Relaxed structures from a DFT study of CH3 adsorbed on Al/Ir-terminated IrAl(110) precovered with 15.6 Ir per nm²

They can include metastable forms and reference structures, such as a clean host or a free molecule. Learned potentials proposed many of the starting structures, and made any amorphous part.

A slab (Al32CH3Ir48), relaxed in rev-vdW-DF2 with the first 32 atoms held:
84
Lattice="10.4141 0 0 -3.4714 9.8185 0 0 0 25" pbc="T T F"
Ir 0.868 1.227 6
Al 3.471 1.227 6
Ir 6.075 1.227 6
Al 8.678 1.227 6
Al 0 3.682 6
Ir 2.603 3.682 6
Al 5.207 3.682 6
Ir 7.81 3.682 6
Ir -0.868 6.136 6
Al 1.736 6.136 6
Ir 4.339 6.136 6
Al 6.943 6.136 6
Al -1.736 8.591 6
Ir 0.868 8.591 6
Al 3.471 8.591 6
Ir 6.075 8.591 6
Al 0 0 8.126
Ir 2.603 0 8.126
Al 5.207 0 8.126
Ir 7.81 0 8.126
Ir -0.868 2.455 8.126
Al 1.736 2.455 8.126
Ir 4.339 2.455 8.126
Al 6.943 2.455 8.126
Al -1.736 4.909 8.126
Ir 0.868 4.909 8.126
Al 3.471 4.909 8.126
Ir 6.075 4.909 8.126
Ir -2.603 7.364 8.126
Al 0 7.364 8.126
Ir 2.603 7.364 8.126
Al 5.207 7.364 8.126
Ir 0.866 1.227 10.204
Ir 6.074 1.241 10.223
Al 6.957 6.13 10.236
Al -1.757 8.565 10.198
Ir 0.845 8.591 10.231
Al 3.453 8.585 10.218
Ir 6.05 8.58 10.22
Al 3.481 1.25 10.281
Al 8.687 1.234 10.267
Al 0.022 3.667 10.271
Ir 2.628 3.686 10.273
Al 5.228 3.683 10.252
Ir 7.835 3.682 10.258
Ir -0.853 6.129 10.254
Al 1.75 6.138 10.257
Ir 4.347 6.139 10.255
Ir -1.042 9.804 12.249
Ir 0.899 4.91 12.32
Ir 6.116 4.917 12.296
Ir 2.575 7.409 12.322
Ir 7.772 7.368 12.302
Ir 4.22 9.805 12.285
Ir -0.763 2.416 12.354
Ir 4.48 2.473 12.391
Al 1.582 9.792 12.371
Al 6.781 9.768 12.357
Al 1.876 2.485 12.479
Al 7.099 2.468 12.46
Al -1.664 4.897 12.471
Al 3.54 4.921 12.482
Al -0.019 7.367 12.47
Al 5.184 7.363 12.469
Ir 0.917 1.021 14.302
Ir 6.189 1.018 14.322
Ir 3.56 0.88 14.481
Ir -1.261 8.43 14.511
Ir 1.327 8.377 14.491
Ir 3.941 8.387 14.533
Ir 6.538 8.364 14.48
Ir 9.079 3.599 14.642
Ir 1.29 3.682 14.627
Ir 6.51 3.652 14.592
Ir 5.195 5.917 14.575
Ir -0.017 5.958 14.593
Ir 2.626 5.961 14.584
Ir 7.822 5.955 14.571
Ir 3.853 3.599 14.681
Ir 8.762 0.82 14.903
C 8.819 0.988 16.957
H 8.711 2.046 17.241
H 9.78 0.602 17.329
H 7.993 0.397 17.381

A slab (Al32CH3Ir48), relaxed in rev-vdW-DF2 with the first 32 atoms held:
84
Lattice="10.4141 0 0 -3.4714 9.8185 0 0 0 25" pbc="T T F"
Ir 0.868 1.227 6
Al 3.471 1.227 6
Ir 6.075 1.227 6
Al 8.678 1.227 6
Al 0 3.682 6
Ir 2.603 3.682 6
Al 5.207 3.682 6
Ir 7.81 3.682 6
Ir -0.868 6.136 6
Al 1.736 6.136 6
Ir 4.339 6.136 6
Al 6.943 6.136 6
Al -1.736 8.591 6
Ir 0.868 8.591 6
Al 3.471 8.591 6
Ir 6.075 8.591 6
Al 0 0 8.126
Ir 2.603 0 8.126
Al 5.207 0 8.126
Ir 7.81 0 8.126
Ir -0.868 2.455 8.126
Al 1.736 2.455 8.126
Ir 4.339 2.455 8.126
Al 6.943 2.455 8.126
Al -1.736 4.909 8.126
Ir 0.868 4.909 8.126
Al 3.471 4.909 8.126
Ir 6.075 4.909 8.126
Ir -2.603 7.364 8.126
Al 0 7.364 8.126
Ir 2.603 7.364 8.126
Al 5.207 7.364 8.126
Ir 0.873 1.236 10.229
Ir 6.067 1.234 10.224
Al 0.017 3.678 10.248
Al 1.753 6.137 10.224
Ir 4.357 6.13 10.24
Al 6.964 6.138 10.248
Al -1.748 8.585 10.215
Ir 0.843 8.586 10.225
Al 3.447 8.56 10.191
Ir 6.055 8.587 10.227
Al 3.492 1.242 10.294
Al 8.696 1.247 10.285
Ir 2.629 3.676 10.251
Al 5.224 3.661 10.28
Ir 7.835 3.68 10.276
Ir -0.859 6.138 10.251
Ir 4.171 9.778 12.234
Ir 0.914 4.924 12.273
Ir 6.105 4.92 12.305
Ir -2.619 7.411 12.316
Ir 2.58 7.356 12.299
Ir -0.978 9.794 12.303
Al 1.886 2.434 12.423
Ir -0.71 2.481 12.414
Al 3.549 4.89 12.415
Al 1.564 9.747 12.386
Al 6.786 9.778 12.371
Al 7.092 2.446 12.454
Ir 4.441 2.451 12.451
Al -1.657 4.901 12.479
Al -0.006 7.348 12.471
Al 5.204 7.349 12.469
Ir 0.973 0.942 14.332
Ir 6.171 0.937 14.297
Ir 8.783 0.829 14.466
Ir 1.241 3.575 14.514
Ir 6.459 3.618 14.548
Ir 2.595 5.805 14.516
Ir -1.252 8.312 14.528
Ir 1.357 8.283 14.508
Ir 6.551 8.326 14.512
Ir 3.969 8.378 14.489
Ir -0.04 5.862 14.566
Ir 5.162 5.909 14.602
Ir 7.796 5.885 14.556
Ir 9.009 3.549 14.72
Ir 3.574 0.795 14.887
Ir 3.851 3.553 14.895
H 0.468 9.692 16.142
C 3.617 2.196 16.389
H 2.662 2.274 16.93
H 4.472 2.155 17.076

A slab (Al32CH3Ir48), relaxed in rev-vdW-DF2 with the first 32 atoms held:
84
Lattice="10.4141 0 0 -3.4714 9.8185 0 0 0 25" pbc="T T F"
Ir 0.868 1.227 6
Al 3.471 1.227 6
Ir 6.075 1.227 6
Al 8.678 1.227 6
Al 0 3.682 6
Ir 2.603 3.682 6
Al 5.207 3.682 6
Ir 7.81 3.682 6
Ir -0.868 6.136 6
Al 1.736 6.136 6
Ir 4.339 6.136 6
Al 6.943 6.136 6
Al -1.736 8.591 6
Ir 0.868 8.591 6
Al 3.471 8.591 6
Ir 6.075 8.591 6
Al 0 0 8.126
Ir 2.603 0 8.126
Al 5.207 0 8.126
Ir 7.81 0 8.126
Ir -0.868 2.455 8.126
Al 1.736 2.455 8.126
Ir 4.339 2.455 8.126
Al 6.943 2.455 8.126
Al -1.736 4.909 8.126
Ir 0.868 4.909 8.126
Al 3.471 4.909 8.126
Ir 6.075 4.909 8.126
Ir -2.603 7.364 8.126
Al 0 7.364 8.126
Ir 2.603 7.364 8.126
Al 5.207 7.364 8.126
Ir 0.86 1.233 10.216
Ir 6.066 1.233 10.223
Al 1.752 6.13 10.231
Ir 4.352 6.134 10.249
Al 6.964 6.136 10.224
Al -1.768 8.565 10.191
Ir 0.829 8.593 10.228
Al 3.438 8.568 10.196
Ir 6.039 8.587 10.226
Al 8.694 1.245 10.285
Al 3.476 1.257 10.304
Al 0.051 3.67 10.272
Ir 2.642 3.68 10.28
Al 5.247 3.679 10.251
Ir 7.854 3.682 10.273
Ir -0.854 6.122 10.257
Ir -1.075 9.793 12.249
Ir 0.968 4.947 12.339
Ir 6.145 4.952 12.299
Ir 2.544 7.38 12.301
Ir 7.767 7.369 12.305
Ir 4.155 9.791 12.259
Ir -0.695 2.461 12.408
Ir 4.511 2.535 12.417
Al 1.541 9.791 12.363
Al 6.753 9.76 12.372
Al 7.123 2.454 12.458
Al -1.601 4.889 12.459
Al 3.6 4.906 12.468
Al -0.033 7.373 12.461
Al 5.175 7.363 12.459
Al 1.939 2.526 12.615
Ir 0.938 0.929 14.329
Ir 6.159 0.905 14.332
Ir 3.564 0.81 14.457
Ir 8.76 0.816 14.499
Ir 6.37 3.553 14.543
Ir 2.513 5.82 14.488
Ir 7.713 5.802 14.494
Ir 1.312 8.31 14.496
Ir 3.941 8.347 14.505
Ir 6.521 8.3 14.499
Ir -1.264 8.367 14.505
Ir -0.129 5.932 14.585
Ir 5.094 5.897 14.554
Ir 8.97 3.518 14.697
Ir 3.744 3.458 14.764
Ir 1.109 3.597 14.825
C 2.158 3.371 16.622
H 3.304 3.541 16.677
H 2.001 2.372 17.047
H 1.786 4.169 17.283

A slab (Al32CH3Ir48), relaxed in rev-vdW-DF2 with the first 32 atoms held:
84
Lattice="10.4141 0 0 -3.4714 9.8185 0 0 0 25" pbc="T T F"
Ir 0.868 1.227 6
Al 3.471 1.227 6
Ir 6.075 1.227 6
Al 8.678 1.227 6
Al 0 3.682 6
Ir 2.603 3.682 6
Al 5.207 3.682 6
Ir 7.81 3.682 6
Ir -0.868 6.136 6
Al 1.736 6.136 6
Ir 4.339 6.136 6
Al 6.943 6.136 6
Al -1.736 8.591 6
Ir 0.868 8.591 6
Al 3.471 8.591 6
Ir 6.075 8.591 6
Al 0 0 8.126
Ir 2.603 0 8.126
Al 5.207 0 8.126
Ir 7.81 0 8.126
Ir -0.868 2.455 8.126
Al 1.736 2.455 8.126
Ir 4.339 2.455 8.126
Al 6.943 2.455 8.126
Al -1.736 4.909 8.126
Ir 0.868 4.909 8.126
Al 3.471 4.909 8.126
Ir 6.075 4.909 8.126
Ir -2.603 7.364 8.126
Al 0 7.364 8.126
Ir 2.603 7.364 8.126
Al 5.207 7.364 8.126
Ir 0.867 1.241 10.223
Ir 6.073 1.227 10.204
Al 1.751 6.13 10.236
Al -1.754 8.585 10.218
Ir 0.843 8.58 10.22
Al 3.45 8.565 10.198
Ir 6.052 8.591 10.231
Al 3.48 1.234 10.268
Al 8.688 1.249 10.281
Al 0.022 3.683 10.252
Ir 2.628 3.681 10.258
Al 5.229 3.667 10.271
Ir 7.835 3.686 10.273
Ir -0.86 6.139 10.255
Ir 4.354 6.128 10.254
Al 6.958 6.138 10.257
Ir 4.165 9.804 12.249
Ir 0.91 4.917 12.296
Ir 6.106 4.91 12.32
Ir 2.566 7.367 12.302
Ir 7.783 7.409 12.322
Ir -0.987 9.804 12.285
Ir 4.445 2.416 12.354
Ir -0.727 2.473 12.39
Al 1.574 9.768 12.358
Al 6.789 9.792 12.372
Al 1.892 2.467 12.46
Al 7.083 2.485 12.479
Al -1.667 4.92 12.482
Al 3.543 4.897 12.472
Al -0.022 7.363 12.469
Al 5.188 7.367 12.47
Ir 0.983 1.018 14.322
Ir 6.125 1.02 14.301
Ir 8.768 0.88 14.481
Ir -1.265 8.387 14.533
Ir 1.332 8.363 14.481
Ir 3.947 8.429 14.511
Ir 6.535 8.377 14.491
Ir 3.873 3.599 14.642
Ir 1.304 3.652 14.593
Ir 6.497 3.681 14.627
Ir -0.011 5.917 14.575
Ir 2.616 5.954 14.571
Ir 5.191 5.958 14.593
Ir 7.833 5.96 14.584
Ir 9.061 3.598 14.681
Ir 3.556 0.82 14.902
C 3.616 0.987 16.956
H 3.5 2.044 17.24
H 4.582 0.61 17.326
H 2.797 0.39 17.382

A slab (Al32CH3Ir48), relaxed in rev-vdW-DF2 with the first 32 atoms held:
84
Lattice="10.4141 0 0 -3.4714 9.8185 0 0 0 25" pbc="T T F"
Ir 0.868 1.227 6
Al 3.471 1.227 6
Ir 6.075 1.227 6
Al 8.678 1.227 6
Al 0 3.682 6
Ir 2.603 3.682 6
Al 5.207 3.682 6
Ir 7.81 3.682 6
Ir -0.868 6.136 6
Al 1.736 6.136 6
Ir 4.339 6.136 6
Al 6.943 6.136 6
Al -1.736 8.591 6
Ir 0.868 8.591 6
Al 3.471 8.591 6
Ir 6.075 8.591 6
Al 0 0 8.126
Ir 2.603 0 8.126
Al 5.207 0 8.126
Ir 7.81 0 8.126
Ir -0.868 2.455 8.126
Al 1.736 2.455 8.126
Ir 4.339 2.455 8.126
Al 6.943 2.455 8.126
Al -1.736 4.909 8.126
Ir 0.868 4.909 8.126
Al 3.471 4.909 8.126
Ir 6.075 4.909 8.126
Ir -2.603 7.364 8.126
Al 0 7.364 8.126
Ir 2.603 7.364 8.126
Al 5.207 7.364 8.126
Ir 0.863 1.231 10.213
Ir 6.066 1.233 10.217
Al 1.751 6.125 10.241
Ir 4.356 6.131 10.249
Al 6.965 6.136 10.23
Al -1.761 8.573 10.203
Ir 0.833 8.588 10.228
Al 3.442 8.564 10.201
Ir 6.045 8.586 10.226
Al 3.47 1.25 10.281
Al 8.693 1.24 10.273
Al 0.054 3.677 10.273
Ir 2.642 3.677 10.278
Al 5.243 3.676 10.256
Ir 7.853 3.681 10.265
Ir -0.855 6.129 10.258
Ir 2.431 0.012 12.262
Ir 6.147 4.928 12.298
Ir 2.559 7.373 12.308
Ir 7.78 7.377 12.303
Ir 4.172 9.797 12.253
Ir -0.711 2.446 12.375
Ir 4.476 2.457 12.395
Al -1.595 4.893 12.449
Ir 0.982 4.932 12.35
Al 1.564 9.767 12.365
Al 6.781 9.768 12.371
Al 7.109 2.461 12.453
Al 3.6 4.901 12.46
Al -0.021 7.376 12.472
Al 5.192 7.36 12.455
Al 1.908 2.558 12.67
Ir 6.172 0.936 14.319
Ir 0.941 0.955 14.347
Ir 3.565 0.838 14.499
Ir 8.763 0.82 14.502
Ir 2.571 5.825 14.531
Ir 7.781 5.833 14.503
Ir 1.328 8.347 14.495
Ir 3.951 8.325 14.498
Ir 6.54 8.328 14.489
Ir -1.245 8.37 14.518
Ir 6.452 3.582 14.564
Ir -0.078 5.943 14.607
Ir 5.149 5.898 14.558
Ir 3.808 3.531 14.706
Ir 9.053 3.535 14.663
Ir 1.208 3.659 14.987
C 1.326 3.014 16.957
H 1.132 1.935 17.053
H 2.314 3.245 17.38
H 0.548 3.578 17.496
